Calculated properties

We ran r2SCAN+rVV10 on triclinic BiAlCl6 (space group P-1) and found that its highest Bi-209 NQR transition frequency is 82.9 MHz. We ran r2SCAN+rVV10 on rhombohedral CsK4Bi2 (space group R-3m) and found that its highest Bi-209 NQR transition frequency is 180.41 MHz. When rhombohedral K4CdBi2 (space group R-3m) is calculated with r2SCAN+rVV10, the highest Bi-209 NQR transition frequency is 71.94 MHz.